DFT results

Q: What does HSE06 hybrid DFT give for H$_{\mathrm{i}}$-V$_{\mathrm{Al}}$ in theta-aluminum(III) oxide (charge -1, spin 1/2, on the Al site with 4 O at a mean 1.77 Å, about Cs symmetry, nucleus: O with 2 Al at 1.89 to 1.90 Å, with the most spin)?
A: The net p spin on the atom (in its PAW sphere) is 0.711 electrons.

Q: What does HSE06 hybrid DFT give for Ga on Al's site next to a vacancy of N in wurtzite AlN (P63mc) (charge -2, spin 1/2, about Cs symmetry, nucleus: N with 4 Al at 1.88 to 2.01 Å, 2.01 Å from the atom with the most spin, mean of 2 alike)?
A: The net p spin on the atom (in its PAW sphere) is 0.017 electrons.

Q: What does HSE06 hybrid DFT give for Co$_{\mathrm{Zr}}$ in monoclinic zirconium(IV) oxide (P2$_{1}$/c) (charge +2, spin 5/2, about C1 symmetry, nucleus: O with 3 Zr at 2.15 to 2.23 Å, 2.93 Å from the atom with the most spin) (remark: a lower, rearranged state exists; the ground state is unsure)?
A: The net p spin on the atom (in its PAW sphere) is 0.654 electrons.

Task: estimate the HSE06 hybrid DFT result for Lu$_{\mathrm{Hf}}$-Lu$_{\mathrm{Hf}}$ in m-hafnium(IV) oxide (charge -1, spin 1/2, about C1 symmetry, nucleus: O with 2 Hf at 2.00 to 2.09 Å and 1 Lu at 2.16 Å, 2.81 Å from the atom with the most spin) (remark: this charge is never the stable one).
Answer: net p spin on the atom (in its PAW sphere) 0.024 electrons